[PBEsol on HSE06 geometries] SiO2 on (001) silicon (model 3), Si vacancy (charge 0; 4.8 Å into the Si from the interface; nearest its centre are Si at 2.0 Å, Si at 2.0 Å and Si at 2.0 Å) in a stack (remark: atoms' shifts narrowly missed their lab check; one small model of the interface): defect-induced Si 2p core-level binding-energy shift without final-state effects, for an individual atom 3.7 Å from the defect centre = -0.09 eV, initial-state contribution to the defect-induced Si 2p binding-energy shift ΔEB of an individual atom 3.8 Å from the defect center (algebraically lower of 2 distinct shifts at that distance) = -0.12 eV, initial-state ΔBE(Si 2p) due to the defect (avg. of 2 atoms, higher ΔBE of 2 site types 3.8 Å from defect center) = -0.04 eV, defect-induced Si 2p core-level binding energy shift (initial-state approximation, mean of 2 atoms at 3.9 Å from the defect centre, lower-valued of 2 groups there) = -0.16 eV, initial-state ΔBE(Si 2p) due to the defect (avg. of 2 atoms, higher ΔBE of 2 site types 3.9 Å from defect center) = -0.03 eV, defect-induced Si 2p core-level binding-energy shift without final-state effects, for an individual atom 4.3 Å from the defect centre = -0.04 eV
[PBEsol on HSE06 geometries] SiO2 on Si0.75Ge0.25(110) biaxially strained to the Si lattice constant, Si dangling bond (backed by two Si and one Ge) (charge -1; 0.6 Å into the Si0.75Ge0.25 from the interface; nearest its centre are Si at 0.0 Å, Si at 2.3 Å and Si at 2.3 Å) in a stack (remark: atoms' shifts narrowly missed their lab check; one small model of the interface): defect-induced Si 2p core-level binding-energy shift without final-state effects, for an individual atom 0.0 Å from the defect centre = -0.98 eV, defect-induced initial-state Si 2p binding-energy shift averaged over 2 atoms 2.3 Å from the defect center = -0.52 eV, defect-induced Ge 2p core-level binding-energy shift without final-state effects, for an individual atom 2.3 Å from the defect centre = -0.49 eV, defect-induced O 1s core-level binding energy shift (initial-state approximation, mean of 3 atoms at 3.2 Å from the defect centre, lower-valued of 2 groups there) = -0.46 eV, defect-induced initial-state O 1s binding-energy shift for one atom 3.2 Å from the defect center (higher-valued of 2 site types at that distance) = -0.36 eV, defect-induced Si 2p core-level binding-energy shift without final-state effects, for an individual atom 3.4 Å from the defect centre = -0.41 eV
[PBEsol on HSE06 geometries] HfO2/SiO2 on Si(001), interstitial H (charge +1; 1.3 Å into the amorphous SiO2 from the Si/SiO2 interface at the channel's upper face; nearest its centre are H at 0.0 Å, Si at 1.5 Å and O at 2.5 Å) in a stack (remark: atoms' shifts narrowly missed their lab check; one small model of the interface): defect-induced Si 2p core-level binding-energy shift without final-state effects, for an individual atom 3.1 Å from the defect centre = 0.23 eV, initial-state contribution to the defect-induced O 1s binding-energy shift ΔEB of an individual atom 3.1 Å from the defect center (algebraically lower of 2 distinct shifts at that distance) = 0.05 eV, defect-induced initial-state O 1s binding-energy shift for one atom 3.1 Å from the defect center (higher-valued of 2 site types at that distance) = 0.20 eV, initial-state contribution to the defect-induced Si 2p binding-energy shift ΔEB of an individual atom 3.2 Å from the defect center (algebraically lower of 2 distinct shifts at that distance) = 0.07 eV, defect-induced initial-state Si 2p binding-energy shift for one atom 3.2 Å from the defect center (higher-valued of 2 site types at that distance) = 0.33 eV, initial-state contribution to the defect-induced O 1s binding-energy shift ΔEB of an individual atom 3.4 Å from the defect center (algebraically lower of 2 distinct shifts at that distance) = 0.06 eV
[PBEsol on HSE06 geometries] Si4O5N2 on Si(001), Si dangling bond (backed by two N and one O) with added F (charge 0; 4.1 Å into the amorphous Si4O5N2 from the interface; nearest its centre are F at 0.8 Å, Si at 0.8 Å and O at 1.9 Å) in a stack (remark: atoms' shifts narrowly missed their lab check; one small model of the interface): defect-induced Si 2p core-level binding-energy shift without final-state effects, for an individual atom 2.9 Å from the defect centre = 0.01 eV, defect-induced N 1s core-level binding-energy shift without final-state effects, for an individual atom 3.2 Å from the defect centre = -0.03 eV, defect-induced Si 2p core-level binding-energy shift without final-state effects, for an individual atom 3.2 Å from the defect centre = 0.04 eV, defect-induced Si 2p core-level binding-energy shift without final-state effects, for an individual atom 3.3 Å from the defect centre = 0.02 eV, defect-induced Si 2p core-level binding-energy shift without final-state effects, for an individual atom 3.6 Å from the defect centre = -0.03 eV, defect-induced O 1s core-level binding-energy shift without final-state effects, for an individual atom 3.7 Å from the defect centre = -0.08 eV